crystal; symmetry; theory; shear modulus [GPa]; Young's modulus [GPa]
Nb-Rh-Ga compound NbRh3Ga2; P2_1/m; DFT-r2SCAN; 74; 200
Pd-Cu compound Pd2Cu; P-3m1; DFT-r2SCAN; 55; 149
Al4Be2Rh8CsTe2; P4/mmm; DFT-r2SCAN; 57; 139
sigma-phase Re3W2; -; DFT-r2SCAN; 141; 373